tetragonal Al5Co2Ta (space group I4/mmm, No. 139), (1 0 0) surface, 3.9 Å film by r²SCAN → magnetic moment per atom 0.3 μB per atom
tetragonal AlRhCoTi (space group I-4m2, No. 119) by r²SCAN → magnetic moment per atom 0.2 μB per atom
monoclinic Fe4Mn3 (space group C2/m, No. 12) by TM → magnetic moment per atom 1.6 μB per atom
tetragonal FeUAs2 (space group P4/nmm, No. 129) by LDA → magnetic moment per atom 0.0 μB per atom